Simulation summary

## amorphous InGaZnO4 (cooled at 3 K/ps), O atom (neighbours Ga at 1.83 Å (which has 5 O), Zn at 2.03 Å (4 O), In at 2.14 Å (6 O), In at 2.25 Å (5 O); 3.19 Å from the defect) at an O vacancy (charge 0; the missing O was bonded to 2 In and 1 Ga; nearest metals Ga at 1.6 Å, In at 1.8 Å, In at 2.4 Å, Ga at 3.3 Å and Zn at 3.4 Å)
r2SCAN with half a core hole results
remark: such values missed their lab check; a learned potential made the glass
change in oxygen K-edge X-ray absorption onset energy from that of the same atom without the defect: -0.36 eV
O K-edge XAS spectral centroid relative to that of the same atom in the absence of the defect: 0.11 eV